Computed values

Calculations on interstitial Ta (Ta_i) diffusion in alpha-aluminium oxide (path: the lowest for long-range travel along one line, charge +2) with HSE06 (remark: a rival form or path lies close; not checked against measurements) yield a pressure derivative of the migration barrier, dE_m/dP of 1.9 Å^3.

With HSE06, we obtain for diffusion of the Cl_O-V_O complex in rutile germanium oxide (path: the lowest for long-range travel, charge +3) (remark: the pair may not be bound; a rival form or path lies close; not checked against measurements) a pressure derivative of the migration barrier, dE_m/dP of 2.0 Å^3, a dE_m/dε for in-plane biaxial strain, (001) plane (ε > 0 in tension) of -27 meV/%, a smallest signed change in migration barrier per unit tensile strain over all orientations, uniaxial stress along [100] of -43 meV/% and a largest (most positive) strain coefficient of the migration energy among orientations, under uniaxial tension along [100] of 28 meV/%.

Calculations on interstitial Ga (Ga_i) diffusion in fluorite calcium difluoride (path: the lowest for long-range travel, charge +1) with HSE06 (remark: a rival form or path lies close; not checked against measurements) yield a pressure derivative of the migration barrier, dE_m/dP of 11.8 Å^3, a dE_m/dε for in-plane biaxial strain, (001) plane (ε > 0 in tension, min. over orientations) of -121 meV/%, a maximum ∂E_m/∂ε_biax over orientations, (001) plane, tensile strain positive of -61 meV/%, a smallest signed change in migration barrier per unit tensile strain over all orientations, uniaxial stress along [110] of -69 meV/% and a largest (most positive) strain coefficient of the migration energy among orientations, under uniaxial tension along [110] of 28 meV/%.

Calculations on diffusion of the P_Si-V_Si complex in 3C-carborundum (space group F-43m, no. 216) (path: the lowest for long-range travel, charge 0) with HSE06 (remark: a rival form or path lies close; not checked against measurements) yield a pressure derivative of the migration barrier, dE_m/dP of 9.0 Å^3, a dE_m/dε for in-plane biaxial strain, (001) plane (ε > 0 in tension, min. over orientations) of -270 meV/%, a maximum ∂E_m/∂ε_biax over orientations, (001) plane, tensile strain positive of 21 meV/%, a smallest signed change in migration barrier per unit tensile strain over all orientations, uniaxial stress along [110] of -143 meV/% and a largest (most positive) strain coefficient of the migration energy among orientations, under uniaxial tension along [110] of 68 meV/%.